Calculated properties

[PET-OMat-S (machine-learned potential)] RuZr₂N₃ (P3̄m1, no. 164) (remark: without LO-TO splitting): ω_max(Γ) = 530 cm^-1
[r²SCAN] Mg₄Na₂Cs₂SbAs₃ (I4mm, no. 107), -3.6% biaxial strain parallel to (001), zero out-of-plane strain: ⟨d_NN⟩ = 2.914 Å, distance from magnesium to the closest atom in its first coordination shell = 2.633 Å, longest Mg bond length in the first coordination shell = 3.291 Å
[MS2] LiO₈ (C2, no. 5): near-Fermi-level density of states (DOS, window half-width ≈ 0.2 eV) = 0.291 states/eV per atom
[GGA-PBEsol] ZnPtTi (P3̄m1, no. 164): (ρλ)_c = 35.84 10⁻¹⁶ Ω m²
[DFT-LDA] SnGe₂C (R3m, no. 160): near-Fermi-level density of states (DOS, window half-width ≈ 0.2 eV) = 0.043 states/eV per atom, arithmetic mean of the Voigt and Reuss shear moduli = 67.90 GPa, Hill-averaged Young's modulus = 165.1 GPa, elastic modulus C11 = 198.0 GPa, elastic modulus C12 = 48.70 GPa, elastic modulus C13 = 37.14 GPa
[GGA-PBEsol] Ge₃Si (R3m, no. 160) (remark: without LO-TO splitting): ω_max(Γ) = 391 cm^-1
[HISS] delta-Al3Ni2 (P-3m1), -3% uniaxial strain along [11-20], other dimensions held: calculated band gap E_g = 0.00 eV
[PET-MAD-S 1.6+D3(BJ) (machine-learned potential)] CdLiRbSe₂ (I4̄m2, no. 119): softest optical mode frequency at q = 0 (negative if unstable) = 56.99 cm^-1
[optB88-vdW] SnIn₂Ag (Cm, no. 8) (remark: doubtful): near-Fermi-level density of states (DOS, window half-width ≈ 0.2 eV) = 0.416 states/eV per atom
[optB86b-vdW] YSeF (Pnma, no. 62) (remark: doubtful: it includes the strain energy of another functional's geometry): enthalpy of formation = -2.98 eV atom⁻¹
[MACE-MPA-0 (machine-learned potential)] Al₄Ni₅Ti (P4/mmm, no. 123): bulk modulus K = 163 GPa
[r²SCAN] pyrite-type SnN₂: volume = 11.0 Å³ per atom